First-principles data

P63/mmc Hf2S(0001) on Fm-3m Au(111) / r²SCAN+rVV10 / work of separation 3.90 J/m² / shortest distance across 2.69 Å / contact potential -0.652 eV
I4/mmm Hf3Te2(001) on Fm-3m Al(100) / r²SCAN+rVV10 / work of separation 0.448 J/m² / shortest distance across 3.17 Å / contact potential -0.216 eV
cubic ZnTe(110)/monoclinic Y2Si2O7(110) / r²SCAN+rVV10 / work of separation 0.391 J/m² / shortest distance across 2.01 Å / interface dipole 0.618 eV
R-3m Sb(0001) on P63/mmc Al5C3N(0001) / r²SCAN+rVV10 (remark: this method failed a lab check: work of separation) / work of separation 0.385 J/m²
trigonal BaMg2P2(0001)/tetragonal KGa3(110) / r²SCAN+rVV10 / work of separation 0.828 J/m² / shortest distance across 2.59 Å / interface dipole 0.275 eV
Fm-3m Cs2TeCl6(110) on I-42d CuInSe2(110) / r²SCAN+rVV10 / work of separation 0.288 J/m² / shortest distance across 2.43 Å / interface dipole -0.951 eV
C2221 BaNb2O6(001) on P21/c HfO2(111) / r²SCAN+rVV10 / work of separation 1.85 J/m² / shortest distance across 1.95 Å / interface dipole -0.514 eV
rhombohedral PtCoO2(0001)/orthorhombic LaInO3(110), fit 2 / r²SCAN+rVV10 (remark: this method failed a lab check: work of separation) / work of separation 2.66 J/m²
monoclinic SrNb2O6(011)/monoclinic Ba2Bi2O5(100) / r²SCAN+rVV10 / work of separation 0.933 J/m² / shortest distance across 1.91 Å / interface dipole -0.344 eV
hexagonal AuSn(10-10)/orthorhombic HfTe5(010) / r²SCAN+rVV10 / work of separation 0.288 J/m² / shortest distance across 2.92 Å / contact potential -0.172 eV
Pnma Ca2SiO4(100) on F-43m GaAs(110) / r²SCAN+rVV10 / work of separation 0.467 J/m² / shortest distance across 1.97 Å / interface dipole -1.59 eV
cubic CuS2(100)/tetragonal CaHCl(001) / r²SCAN+rVV10 (remark: this method failed a lab check: work of separation) / work of separation 0.206 J/m²
orthorhombic OsP2(010)/cubic Si(111), fit 2 / r²SCAN+rVV10 / work of separation 2.32 J/m² / shortest distance across 2.27 Å / interface dipole -0.0181 eV
tetragonal Zr3Ge(100)/cubic Al(100) / r²SCAN+rVV10 / work of separation 3.05 J/m² / shortest distance across 2.62 Å / contact potential -0.717 eV
tetragonal AgLaOS(001)/tetragonal LaSF(001), fit 2 / r²SCAN+rVV10 / work of separation 1.15 J/m² / shortest distance across 2.66 Å / interface dipole -0.329 eV
orthorhombic W2C(010)/rhombohedral Ba2PCl(0001) / r²SCAN+rVV10 (remark: this method failed a lab check: work of separation) / work of separation 0.993 J/m²
tetragonal CuAlSe2(103)/monoclinic ScAl3N4(010) [wurtzite (11-20)] / r²SCAN+rVV10 / work of separation 1.16 J/m² / shortest distance across 1.80 Å / interface dipole 1.17 eV
P63/mmc Ru(0001) on P63/mmc Sc2O2S(0001) / r²SCAN+rVV10 (remark: this method failed a lab check: work of separation) / work of separation 1.23 J/m²
orthorhombic PdSi(101)/rhombohedral YOF(0001), fit 2 / r²SCAN+rVV10 (remark: this method failed a lab check: work of separation) / work of separation 0.415 J/m²
tetragonal YSi2(001)/cubic Au(100) / r²SCAN+rVV10 / work of separation 2.73 J/m² / shortest distance across 2.34 Å / contact potential -0.605 eV
trigonal HfSe2(0001)/orthorhombic BaZnOS(010) / r²SCAN+rVV10 / work of separation 0.247 J/m² / shortest distance across 3.17 Å / interface dipole -0.0117 eV
tetragonal MgAs4(100)/rhombohedral BaTiO3(11-20) / r²SCAN+rVV10 / work of separation 0.715 J/m² / shortest distance across 2.07 Å / interface dipole 0.585 eV
hexagonal Nb3Se4(10-10)/tetragonal TiAlN2(001) [rock salt (100)] / r²SCAN+rVV10 / work of separation 1.75 J/m² / shortest distance across 2.26 Å / contact potential 1.94 eV
trigonal SrMg2Sb2(0001)/rhombohedral Sb2Te2Se(0001) / r²SCAN+rVV10 / work of separation 0.385 J/m² / shortest distance across 3.09 Å / interface dipole -0.00905 eV